Simulation summary

| crystal | symmetry | functional | result |
|---|---|---|---|
| tetragonal Mo2B | I4/mcm | r2SCAN, from the optical spectrum | Drude plasma frequency 5.83 eV |
| LaBiO2Te | P4/nmm | r2SCAN+rVV10 | magnetic moment 0.00 μB/atom |